{"formula": "F-decorated O vacancy near the interface of amorphous SiO2 on amorphous InGaZnO4", "case": "distance from interface 1 into the amorphous InGaZnO4: 6.4 Å", "xc": "r2SCAN", "remark": "one site in one model; not checked against measurements", "dissociation energy for release of a free F atom, defect charge q = +1 in both initial and final states [eV]": 6.11}
{"formula": "wurtzite-type GaN with indium substituted on 16.7% of the cation sites", "case": "(0001)-oriented film at +2% biaxial strain, single Ga40In8N48 special quasirandom structure, monodomain", "xc": "PBEsol", "remark": "not checked against measurements", "stiffness coefficient C11 [GPa]": 284, "stiffness coefficient C12 [GPa]": 97, "stiffness coefficient C13 [GPa]": 86, "stiffness coefficient C33 [GPa]": 307, "stiffness coefficient C44 [GPa]": 84}
{"formula": "bare Si(001)-(2×1) surface, biaxial strain −1.5%", "case": "neutral Sb atom on Si's site, lateral cell area of 2.29 nm²", "xc": "r²SCAN+rVV10", "remark": "this method missed its lab check; may include the trapping of the dopant's carrier", "E(layer 6) − E(layer 9) [eV]": -0.13}
{"formula": "aqueous cleavage of the Si-O bond of SiF3-OSO2OH (a cluster model of SiO2 in sulfuric acid) by acid hydrolysis with H3O⁺", "case": "3 added explicit waters, c(etchant) = 1 mol/L, along the associative path", "xc": "r²SCAN-D4/SMD//B3LYP-D4", "remark": "this method missed its lab check; probably too high, as the hydronium must stay beside the bond", "Gibbs free energy of the reactant complex relative to the separated reactants at 25 °C [kJ/mol]": -12.7, "first transition-state free energy referenced to the reactants at infinite separation (silicon–oxygen bond formation, 25 °C) [kJ/mol]": 11.0, "relative free energy ΔG of the adduct IM1 at 25 °C (separated reactants taken as zero) [kJ/mol]": 8.7, "Gibbs free energy of the second intermediate (adduct) relative to the separated reactants at 25 °C [kJ/mol]": -7.3, "Gibbs energy ΔG at 25 °C of the third TS referenced to the separated reactants (Si–O bond rupture accompanied by 2 hydrogen transfers) [kJ/mol]": 11.1, "relative Gibbs energy of intermediate 3 (adduct, 25 °C, separated reactants = 0) [kJ/mol]": 4.2}
{"formula": "rutile TiO2 with 2 Ti replaced by Al and 1 oxygen vacancy in a supercell of 8 formula units", "case": "monodomain (110) epilayer, +1% biaxial strain, most stable arrangement identified, sp. gr. Cm, ideal rutile crystal axes a ≤ b, constant-strain conditions at 0 K", "xc": "PBEsol", "remark": "the same calculation in r2SCAN+rVV10 missed its lab check; r2SCAN+rVV10 missed a lab check of how strain shifts anatase's soft mode; undoped rutile TiO2 comes out much too soft", "induced out-of-plane polarisation at a field of 1 MV/cm, in the softer sense [μC/cm²]": 3.07, "volumetric energy storage density (ESD) at 1 MV/cm across the film thickness in the softer bias polarity [J/cm³]": 1.59}
{"formula": "cleavage of the Si–Si bond in the Si cluster model Si(OH)3-SiH3 by aqueous OH⁻", "case": "6 added explicit waters, c(etchant) = 1 mol/L, along the associative path", "xc": "r²SCAN-D4/SMD//B3LYP-D4", "remark": "this method missed its lab check", "Gibbs free energy of the reactant complex relative to the separated reactants at 25 °C [kJ/mol]": -26.4, "ΔG‡(TS1) vs. separated reactants (Si–O formation + H transfer, 25 °C) [kJ/mol]": 30.8, "relative free energy ΔG of the adduct IM1 at 25 °C (separated reactants taken as zero) [kJ/mol]": 12.0, "G_rel of the second TS (Si–Si bond rupture, 25 °C, zero at the isolated reactants) [kJ/mol]": 18.7, "Gibbs free energy of the second intermediate (bond cleaved, new group on the central atom) relative to the separated reactants at 25 °C [kJ/mol]": -26.9, "Gibbs free energy of TS3 (H transfer) relative to the separated reactants at 25 °C [kJ/mol]": -25.4}
{"formula": "amorphous Ta2O5 with 4.7 OH per nm²", "case": "reaction Ru(tmm)(CO)3 → Ru(tmm)(CO)2* + CO (Ru(tmm)(CO)3 = tricarbonyl(trimethylenemethane)ruthenium) at a full inhibitor layer of ethanol (bound by EtOH + OH* → C2H5O* + H2O; 4.7 per nm²), less one molecule per cell,, 1.27 nm² cell", "xc": "optB88-vdW//r²SCAN+rVV10", "remark": "not checked against measurements; a higher saddle may lie on the way; from a constrained structure, not a true saddle; one patch of a glass that a learned potential made; the constraint may raise the top; the slab has a lower form", "energy of the transition state with respect to the separated reactants [eV]": 2.63, "barrier height measured from the adsorbed state [eV]": 3.43, "increase in TS energy caused by the inhibitor, relative to the uninhibited surface, each at its best site [eV]": 2.09}
{"formula": "the reaction CHCHCHCHCHCHCHCH* → CHCHCHCHCHCHCCH* + H* on Cu(111)", "xc": "harmonic transition-state theory on rev-vdW-DF2", "remark": "this method missed its lab check on barriers", "log10(k_1/s⁻¹), forward step, T = 200 °C": -1.1, "log10(k_1/s⁻¹), forward step, T = 300 °C": 1.4, "log10(k_1/s⁻¹), forward step, T = 400 °C": 3.2, "log10 of the reverse rate constant in s⁻¹ at 300 °C, per site at unit coverages": 4.7}